[LDA] Mg5P8 (space group C2/m), magnesium-site sodium (site 3 of 3), 1 in every 20 substituted (remark: doubtful: it includes the strain energy of another functional's geometry): substitution energy = 1.2 eV